Calculated properties

Compound  Space group  System  Method  Computed Eg [eV]
W₂TeO₉  Cmmm  -1.2% strain applied along the [001] axis  GGA-PBEsol  0.6
ordered Ta₀.₅Nb₀.₅VO₅  Pm  -  HSEsol  1.8
Gd₃CeO₄  Amm2  at p = 10 GPa  GGA-PBE  0.0
AlSi₂TaO₈  I4̄m2  in the unit cell of ScSi₂TaO₈  HSEsol  5.4